Simulation summary

MACE-MPA-0 (machine-learned potential) run on BaYLiSe3 (Cmcm) (remark: without LO-TO splitting) finished: ω_max(Γ) = 373 cm-1
HSE06 hybrid DFT run on ZrWS3Se (Pm), +1.5% uniaxial strain along [001] finished: N(E) within ~0.2 eV of EF = 0.275 states/eV per atom